clean NiAl(110), W atom (bonded to O and 4 Cl, and to Ni of the surface) of intact adsorbed WOCl4, coverage 1.08 per nm² by PBEsol ΔSCF on r2SCAN+rVV10 geometries (remark: not checked against measurements; partly dissociated, with a bond stretched by over 18%; less sure for a transition metal in a compound) -> work-function-corrected W 4f7/2 binding-energy shift (φ of the adsorbate-free surface added) relative to W coordinated by O and 4 Cl in the free WOCl4 molecule -4.86 eV
bare Ti(0001), W atom (in Cl4W; bonded to 4 Cl, and to 5 Ti of the surface) of the adsorbed product of the step WCl5 → WCl4* + Cl*, coverage 0.84 per nm² by r2SCAN ΔSCF on r2SCAN+rVV10 geometries (remark: not checked against measurements; the product may have lower forms; less sure for a transition metal in a compound) -> work-function-corrected W 4f7/2 binding energy shift vs. W with 6 bonded F neighbours in WF6 vapour (Φ of the adsorbate-free surface added) -10.12 eV, tungsten 4f7/2 chemical shift (initial-state part, relative to tungsten bonded to 6 F in WF6 vapour, after adding the work function of the surface without adsorbates) -5.80 eV, final-state (FS) term of the W 4f7/2 CLS (ref. W bound to 6 F in WF6 gas, adsorbate-free surface WF added) -4.32 eV
Si0.5Ge0.5(100)-(2×1):H with one H per dimer atom, W atom (in F5W; bonded to 5 F, and to Si of the surface) of the adsorbed product of the step Si-H* + WF6 → Si-WF5* + HF, coverage 0.82 per nm² by HSE06 ΔSCF on r2SCAN+rVV10 geometries (remark: not checked against measurements; one random arrangement of the alloy; the product may have lower forms; less sure, as electrons probably drifted into a level that the hole pulls down; less sure for a transition metal in a compound) -> shift in W 4f7/2 core ionisation energy relative to tungsten attached to 6 F in WF6 gas -6.03 eV
Ge(100)-(2×1):H,OH with one of each on every dimer and all OH along the same edge of the row, W atom (in F5W; bonded to 5 F, and to O of the surface) of the adsorbed product of the step O-H* + WF6 → O-WF5* + HF, coverage 0.78 per nm² by PBEsol ΔSCF on r2SCAN+rVV10 geometries (remark: not checked against measurements; the product may have lower forms; less sure, as electrons probably drifted into a level that the hole pulls down; less sure for a transition metal in a compound) -> shift in W 4f7/2 core ionisation energy relative to tungsten attached to 6 F in WF6 gas -5.06 eV
hydroxylated monoclinic HfO2(-111), with 2.3 terminal OH and 2.3 bridging OH per nm², W atom (in Cl4W; bonded to 4 Cl, and to 2 O of the surface) of the adsorbed product of the step O-H* + WCl5 → O-WCl4* + HCl, coverage 0.76 per nm² by PBEsol ΔSCF on r2SCAN+rVV10 geometries (remark: not checked against measurements; the product may have lower forms; about the mean of a spin-split line; less sure for a transition metal in a compound) -> shift in W 4f7/2 core ionisation energy relative to tungsten attached to 6 F in WF6 gas -6.00 eV
bare Ta(110), W atom (in Cl3W; bonded to 3 Cl, and to 4 Ta of the surface) of the adsorbed product of the step WCl4* → WCl3* + Cl* (earlier: WCl5 dissociates at its bond to Cl), coverage 0.81 per nm² by PBEsol ΔSCF on r2SCAN+rVV10 geometries (remark: not checked against measurements; the product may have lower forms; less sure for a transition metal in a compound) -> work-function-corrected W 4f7/2 binding energy shift vs. W with 6 bonded F neighbours in WF6 vapour (Φ of the adsorbate-free surface added) -9.41 eV
Mo(110) (clean surface), W atom (bonded to 5 Cl, and to 2 Mo of the surface) of intact adsorbed WCl5, coverage 0.89 per nm² by PBEsol ΔSCF on r2SCAN+rVV10 geometries (remark: not checked against measurements; at best metastable, as a reacted form is lower; less sure for a transition metal in a compound) -> work-function-corrected W 4f7/2 binding energy shift vs. W with 6 bonded F neighbours in WF6 vapour (Φ of the adsorbate-free surface added) -8.78 eV